[r2SCAN+rVV10] C10H5BrF6O3S (P-1): cell volume per atom = 11.8 Å^3/atom
[r²SCAN] LuNi2B2 (C2/c): cell volume per atom = 11.6 Å^3/atom
[r²SCAN] Na4P4O8N4H4·2H2O (C2/c): cell volume per atom = 10.6 Å^3/atom
[r²SCAN] KFeIO6 (P312): cell volume per atom = 14.7 Å^3/atom
[r²SCAN] Ta2Fe3Ru (P63/mmc): cell volume per atom = 13.9 Å^3/atom
[r²SCAN] TaNb12Bi3 (Pmmm): cell volume per atom = 19.0 Å^3/atom
[r²SCAN] Zr2ZnN (R-3m): cell volume per atom = 16.1 Å^3/atom
[r²SCAN] Hf4PdCu (Cmmm): cell volume per atom = 19.0 Å^3/atom